First-principles data

Task: estimate the transition-state theory on RPBE with r²SCAN+rVV10's prefactor result for an isolated Al atom adsorbed at the B-type ledge of Cu(111) (triangular microfacet geometry) (remark: the same calculation in r2SCAN+rVV10 missed its lab check on barriers; the adatom is metastable, as it's lower once it enters or rearranges the surface).
Answer: edge-diffusion jump rate per path along the base of the step at 25 °C 9.2e+07 s⁻¹, edge-diffusion jump rate per path along the base of the step at 100 °C 7.7e+08 s⁻¹, edge-diffusion jump rate per path along the base of the step at 250 °C 8.8e+09 s⁻¹ and edge-diffusion jump rate per path along the base of the step at 400 °C 3.4e+10 s⁻¹

Task: estimate the PBE0-D3(BJ)//ωB97X-D3(BJ) result for the gas-phase electron-impact dissociative ionization FeBr + e⁻ → Br⁺ + Fe + 2e⁻ (remark: not checked against measurements; includes a large, rough spin-orbit shift; a ground state's spin is unsure).
Answer: thermochemical onset at 0 K 14.86 eV

Task: estimate the GGA-PBEsol result for pseudomorphic V on monolayer WS2 (remark: the same calculation in r2SCAN+rVV10 missed its lab check on wetting; the program warned about an electronic state).
Answer: −E_ads per atom for the first monolayer, relative to free atoms (positive = bound) 4.23 eV

Q: What does RPBE//rev-vdW-DF2 give for the reaction Ta(CH3)2NCl2* → Ta(CH3)NCl2* + CH3* on N-terminated ε-TaN(10-11)?
A: The energy barrier for the surface reaction from the adsorbed initial state is 0.34 eV.

Q: What does r²SCAN+rVV10 give for tetragonal Hf0.5Zr0.5O2 in P42/nmc with Si at 3.12% of the cation sites and uncompensated O vacancies at 3.12% of the O sites (zero stress, one Zr16Hf15SiO62 special quasirandom structure (SQS)) (remark: this method missed its lab check)?
A: The mean static k value at fixed strain is 45.7, the lowest principal low-frequency permittivity at constant strain, electronic plus ionic is 20.9, the intermediate principal value of the clamped static dielectric tensor is 54.6 and the ε_max^S (static, largest principal value) is 61.7.

Task: estimate the r²SCAN+rVV10 result for a wurtzite-structured AlN(0001) thin film with ruthenium (0001) top and bottom electrodes shorted together (12 cation planes thick, hcp Ru strained to fit the film, abrupt single-domain model, planes counted from the interface that the polarization points away from) (remark: not checked against measurements).
Answer: g(EF) for cation layer 7 5.9e-07 per eV per cation, g(EF) for cation layer 8 5.7e-06 per eV per cation, g(EF) for cation layer 9 2.4e-05 per eV per cation, g(EF) for cation layer 10 0.00036 per eV per cation, g(EF) for cation layer 11 0.0034 per eV per cation and g(EF) for cation layer 12 0.0099 per eV per cation

Q: What does HISS give for O interstitial in amorphous In-Zn-O (In:Zn = 5:1) (site that at defect charge 0 hosts a peroxo group, with two O–In bonds of 2.11 and 2.17 Å from one O and two of 2.12 and 2.16 Å from the other) (remark: a learned potential made the glass; not checked against measurements, and a related check on crystals missed; one site in one model; includes a lasting rearrangement of the glass)?
A: The E_CBM - E(0/-2) is 0.95 eV and the E(0/-2) - E_VBM is 1.98 eV.

Q: What does ωB97M-V/SMD//B3LYP-D4 give for F⁻-induced Zr–O bond scission in the ZrO2 model cluster Zr(OH)2F-OZr(OH)3 in water (3 additional explicit waters, etchant concentration 1 mol/L, via initial coordination of the entering group to the metal) (remark: this method missed its lab check; the change with temperature is unreliable; the metal has fewer neighbors than in many solids, so may react far more easily than its film; the metal may hold too few waters; ωB97M-V's barriers on metals are below measured ones; forms with a further bridge, which can be much lower, were left out)?
A: The largest free energy barrier at 80 °C measured from the reactants or any preceding minimum is 57.5 kJ mol⁻¹ and the log₁₀(k_TST/s⁻¹) per bond (80 °C, [etchant] = 1 M) is 4.4.

Q: What does RPBE//r²SCAN+rVV10 give for the etch step (*Si)(*SiH)2SiH + HBr(g) → (*Si)(*SiH)2SiBr + H2(g) (HBr replacing H) on (110) surface of silicon with every outermost atom terminated by a single hydrogen atom (simulation box with 1.25 nm² in-plane area) (remark: not checked against measurements; includes a rearrangement after desorption)?
A: The energy required to desorb the volatile reaction product is -0.98 eV.

Task: estimate the HISS result for interstitial H near the interface of amorphous SiO2 on amorphous InGaZnO4 (model 2) (0.2 Å into the amorphous InGaZnO4 from interface 1, bonded to 1 O at charge +1, bonded to 1 In + 1 Zn at charge -1) (remark: one site in one model; shallow levels aren't counted; includes a wider rearrangement of the stack).
Answer: q for E_VBM ≤ EF ≤ E_CBM in a-InGaZnO4 1 e

Q: What does r²SCAN ΔSCF on r²SCAN+rVV10 geometries give for a C atom (bonded to O and Co) of intact adsorbed CoCp(CO)2 on OH-terminated m-HfO2(-111) (terminal OH: 2.3 nm⁻², bridging OH: 2.3 nm⁻²) (surface concentration Γ = 0.76 nm⁻²) (remark: its lab check passed, but had no case like this; a bond of the surface opens; less sure, as electrons probably drifted into a level that the hole pulls down)?
A: The C 1s core-electron binding energy (CEBE) from the adsorbate-free substrate's vacuum level on a scale anchored to one measured line is 291.58 eV.

Task: estimate the r²SCAN result for dissolved W in NbC (Fm-3m) (chemical potentials bounded by the elemental phases or spontaneous vacancy formation, competing compounds not considered) (remark: not checked against measurements; this route is in doubt).
Answer: equilibrium activation energy for diffusion by the interstitial mechanism, relative to its most stable site (Nb-rich limit) 10.11 eV and equilibrium activation energy for diffusion by the interstitial mechanism, relative to its most stable site (C-rich limit) 10.17 eV

Q: What does DD-RSH-CAM give for rhodium incorporated on the molybdenum sublattice in molybdenite (MoS2) (P6_3/mmc)?
A: The highest stable charge state is 1 e.

Q: What does PBE0-D3(BJ)//ωB97X-D3(BJ) give for gaseous HCOF (name: formyl fluoride)?
A: The IP_vert is 12.50 eV and the adiabatic ionisation energy is 12.11 eV.

Task: estimate the r²SCAN-D4//ωB97X-D3(BJ) result for the reactant complex of the gas-phase ligand exchange Ta(CH3)3Cl2 + Si2H6 → TaH(CH3)2Cl2 + CH3SiH2SiH3 (singlet) (remark: not checked against measurements).
Answer: enthalpy change from the free reactants at 298 K -5.3 kJ mol⁻¹

Q: What does r²SCAN give for the Σ5 (310)[001] symmetric tilt grain boundary in CsCl-type RuAl containing interstitial H (ground-state interstitial site, Γ = 1/0.84 atoms/nm²) (remark: not checked against measurements)?
A: The energy change on segregation from an interstitial site in bulk RuAl (negative if energetically favourable) is -0.46 eV.

Task: estimate the PBE0-D3(BJ) result for the gas-phase reaction Ti(OEt)4 + NH3 → Ti(NH2)(OEt)3 + EtOH (remark: not checked against measurements; the saddle lies below the separated products; the barrier from the reactants' complex may be much higher).
Answer: ΔH‡ (298 K), one step, relative to separated reactants 48.6 kJ mol⁻¹ and entropic term ΔS‡ of the one-step barrier at 298 K and 1 bar, measured from separated reactants -165 J/(mol K)

Task: estimate the optB88-vdW//r²SCAN+rVV10 result for the reaction [C4H10O3P]* + Mo(PhEt)2 → [C4H10O3P]Mo(PhEt)* + PhEt (Mo(PhEt)2 = bis(ethylbenzene)molybdenum) at a full inhibitor layer of butylphosphonic acid (bound by BuPO3H2 → PC4H10O3* + ½ H2; 5.4 per nm²), less one molecule per cell, on bare (110) face of tungsten (1.48 nm² of surface per supercell) (remark: not checked against measurements; the reference layer relaxed to a lower form).
Answer: reaction energy to the fully separated products, referenced to the separated reactants 2.18 eV

Q: What does PBEsol ΔSCF on HSE06 geometries give for an O atom (bonded to 1 Hf at 2.05 Å and 2 In at 2.10 to 2.13 Å; at the interface) in a stack of HfO2 film on the In-terminated InAs(001) substrate (remark: atoms' shifts narrowly missed their lab check; one small model of the interface)?
A: The ΔBE(O 1s) vs. the amorphous HfO2 interior mean is -0.46 eV, the O 1s binding-energy shift in the initial-state approximation, referenced to the mean line inside the amorphous HfO2 layer is 0.12 eV and the screening contribution to the O 1s binding energy shift relative to the average in the amorphous HfO2 interior is -0.58 eV.

Q: What does rev-vdW-DF2 give for an adlayer of atomic Cl on Rh(211) (1.07 nm² cell)?
A: The work function at an adsorbate density of 7.5 nm⁻² is 5.64 eV, the Δq_Bader per adsorbate (mean, negative for electron gain) at 7.5 nm⁻² is -0.36 e, the work function at an adsorbate density of 9.4 nm⁻² is 5.90 eV and the Δq_Bader per adsorbate (mean, negative for electron gain) at 9.4 nm⁻² is -0.34 e.

Task: estimate the transition-state theory on ωB97M-V//r²SCAN+rVV10 result for the reaction NH3(g) → NH2* + H* (dissociative adsorption; NH2 goes to the Ga atom and H to the N atom) at two bonded surface atoms (bare Ga and bare N) on adsorbate-free In0.25Ga0.75N(10-10) (slab model with a 1.39 nm² lateral cell) (remark: r2SCAN+rVV10 missed its lab check on barriers; one random arrangement of the alloy).
Answer: log10 k (s⁻¹) for barrier crossing from the adsorbed state, 700 °C 8.9, log10 k (s⁻¹) for barrier crossing from the adsorbed state, 900 °C 9.7 and log10 k (s⁻¹) for barrier crossing from the adsorbed state, 1100 °C 10.2

Task: estimate the r²SCAN result for a substitutional nickel atom in Ge (net spin moment: 1 μB for charge -1, 2 μB for charge -2) (remark: the spin is unsure; other motions may carry the capture; such barriers missed their lab check, and real ones can be far lower).
Answer: Marcus activation energy for hole capture by the defect in charge state -2 0.64 eV

Q: What does r²SCAN give for Cu solute at the Σ19 (116)/[1-10] symmetrical tilt grain boundary of bcc Mo (solute at the most compressed Mo site of the GB, 1 atom per 0.61 nm²) (remark: this method missed its lab check)?
A: The solute binding energy relative to a substitutional site in bulk Mo, negative if bound is -1.39 eV.

Task: estimate the ωB97M-V/SMD//B3LYP-D4 with no outer waters result for complex formation in water (C2H3O3⁻ + [Ru(H2O)6]³⁺ ⇌ [Ru(C2H3O3)(H2O)4]²⁺ + 2 H2O) (ligand, in any protonation state: glycolate) (remark: this method missed its lab check; the method's mean absolute error on like measurements is 8.1 log units).
Answer: log10 of the stability constant at 25 °C 14.1 and standard reaction Gibbs energy at 25 °C -80.4 kJ mol⁻¹

Q: What does r²SCAN+rVV10 give for a shorted capacitor of wurtzite Al0.67Sc0.33N (0001) on Pt(111) and under Ti-ended TiN(111) (8 cation planes thick, ordered alloy with zigzag chains of the rarer cation, fcc Pt and rock-salt TiN strained to fit the film, abrupt single-domain model, polarized toward the top interface, planes counted from the interface that the polarization points away from) (remark: not checked against measurements; the top electrode is strained by up to 5.6%)?
A: The g(EF) for cation layer 7 is 0.010 per eV per cation and the g(EF) for cation layer 8 is 0.039 per eV per cation.

Q: What does HSE06 + one-dimensional multiphonon theory give for ruthenium incorporated on the gallium sublattice in GaN (total spin moment of 1 μB in the 0 charge state and 2 μB in the -1 charge state, with a metastable structure in the -1 charge state) (remark: the carrier changes its orbital on the way; such values missed their lab check badly, and real capture can be far faster)?
A: The σn(T = 300 K) for direct multiphonon capture of an electron at a defect of charge 0 is 1.3e-17 cm², the σn(T = 150 K) for direct multiphonon capture of an electron at a defect of charge 0 is 8.4e-18 cm², the σn(T = 450 K) for direct multiphonon capture of an electron at a defect of charge 0 is 1.8e-17 cm², the electron capture coefficient Cn at room temperature by direct multiphonon capture, initial charge state 0 is 3.4e-10 cm³/s and the thermal activation energy of σn near 300 K, electron capture at q = 0 is 0.02 eV.

Task: estimate the optB88-vdW//r²SCAN+rVV10 result for bis(acetylacetonato)dicarbonylruthenium adsorbed on Cu2O(100) with 5.6 bridging OH per 100 Å² (model for the native oxide on copper) (1.43 nm² of surface per supercell) (remark: not checked against measurements).
Answer: molecular ΔE_ads (negative for binding) -1.15 eV

Q: What does r²SCAN-D4//ωB97X-D3(BJ) give for the gas-phase dissociation MeSO3H → SO2(OH) + CH3 (parent molecule: methanesulfonic acid) (remark: not checked against measurements)?
A: The bond cleavage energy at 0 K is 2.94 eV.

Task: estimate the harmonic transition-state theory on r²SCAN+rVV10//rev-vdW-DF2 result for the reaction Ti(N(CH3)2)2(C2H5)Cl* → Ti(N(CH3)2)2Cl* + C2H5* on Al-terminated Al3Ti(110) (remark: the same calculation in rev-vdW-DF2 missed its lab check on barriers; may include the slab's own magnetism).
Answer: log10 of the forward rate constant in s⁻¹ at 200 °C 6.9, log10 of the forward rate constant in s⁻¹ at 300 °C 8.1, log10 of the forward rate constant in s⁻¹ at 400 °C 9.0 and lg(k_rev/s⁻¹) at 300 °C, site-normalised, unit coverages 4.3

Task: estimate the rev-vdW-DF2 result for C in place of one Ti atom 1.8 Å below the Si-terminated C54-TiSi2(111) surface (axes a < b < c, C relaxes off the site) (remark: the clean surface is partly reconstructed).
Answer: height of the carbon atom over the uppermost atoms of the pristine surface 0.02 angstrom, C displacement from the ideal lattice site 2.20 angstrom, C–Si nearest-neighbour distance 1.85 angstrom, C–Ti nearest-neighbour distance 2.14 angstrom, C Bader charge -2.31 e and largest host-lattice atomic displacement u_max 1.00 angstrom

Q: What does r²SCAN give for Cl on O's site next to a vacancy of Zr in monoclinic ZrO2 (P21/c) (charge -3, on the O site with 3 Zr at 2.05 to 2.16 Å)?
A: The O Bader charge (one atom, 2.4 Å from the defect center) is -1.20 e, the O Bader charge (one atom, 2.5 Å from the defect center) is -1.29 e, the O Bader charge (one atom, 2.6 Å from the defect center) is -1.24 e, the O Bader charge (one atom, 2.7 Å from the defect center) is -1.30 e, the O Bader charge (one atom, 2.9 Å from the defect center) is -1.28 e and the Zr Bader charge (one atom, 3.0 Å from the defect center) is 2.61 e.

Q: What does r²SCAN-D4//ωB97X-D3(BJ) give for the gas-phase dissociative electron attachment e⁻ + RuCpMe(CO)2 → RuCp(CO)2⁻ + CH3 (remark: not checked against measurements)?
A: The thermochemical onset at 0 K is 0.31 eV.